According to r²SCAN, Al segregated to the (21-31) twin boundary in hexagonal close-packed Ru (substituted for Ru, areal solute concentration 3.21 atoms/nm²) has a shortest Al-Ru distance of 2.41 Å, a Bader charge of the Al solute of 2.03 e and an expansion normal to the boundary, relative to the clean one of -0.04 Å.